1. Ga2Al2BSb5 in R3m: TASK DOS within ~0.2 eV of E_F 0.026 states/eV per atom
2. Mn2AlGe in I4mm, -1% uniaxial strain along [110]: HSEsol (remark: doubtful: the average over energy may be far from the value at the Fermi level itself, and can even change the other way) DOS within ~0.2 eV of E_F 0.247 states/eV per atom
3. D022 VNi3: r²SCAN+rVV10 DOS within ~0.2 eV of E_F 0.607 states/eV per atom, ⟨v_F⟩ 2.935 10⁵ m/s, direction-averaged Drude plasma frequency 3.924 eV, in-plane Drude plasma frequency 3.903 eV, Drude plasma energy ħω_p along the c axis 3.965 eV, direction-averaged ρλ 12.09 10⁻¹⁶ Ω m²
4. MgYIr2Ga2 in P-3m1, -2% biaxial strain in the (0001) plane: SCAN+rVV10 DOS within ~0.2 eV of E_F 0.306 states/eV per atom, strain-induced change in total energy 14.48 meV atom⁻¹, mean in-plane stress σ_∥ (positive = tensile) -7.364 GPa
5. Nb2WCN2 in Amm2, +3% shear strain between [010] and [001]: rev-vdW-DF2 DOS within ~0.2 eV of E_F 0.178 states/eV per atom
6. Ba2NiSi3 in Pmm2: r²SCAN+rVV10 DOS within ~0.2 eV of E_F 0.552 states/eV per atom
7. NiGe in Pmmn, on the lattice of NiSi: LDA DOS within ~0.2 eV of E_F 0.262 states/eV per atom, ⟨v_F⟩ 6.579 10⁵ m/s
8. Zr3PtNi2Zn3 in P-62m: TM DOS within ~0.2 eV of E_F 0.705 states/eV per atom